## 2-atom Ti cluster on TiN(111) terminated by a complete NH layer at the positions of the next N layer, lowest-energy structure found, surface reactions included
r²SCAN+rVV10 results
remark: it reacts with the surface, and a lower structure may well be missing; an idealized termination
net Hirshfeld spin moment on the cluster: 0.0 μB

## a 5-atom Co cluster on θ-TaN(0001), with a full layer of NH in the places of the next N, lowest flat-lying form
PBEsol results
remark: an idealized termination
net Hirshfeld spin moment on the cluster: 1.5 μB
adhesion energy against the free cluster frozen in this shape (positive if bound): 9.55 eV